First-principles data

formula; symmetry; system; theory; remark; result
PdAu2; R-3m; -; r2SCAN; -; theoretical band-gap energy 0.00 eV
TiF; R-3m; 2D sheet, 1 layer; r²SCAN+D3(BJ); -; cleaving energy 0.45 J/m²
Co4Ga; I4/m; -; r2SCAN; doubtful; cell volume per atom 11.5 Å³ per atom
Nb3VB4; Cm; -; r2SCAN; -; formation enthalpy -0.82 eV atom⁻¹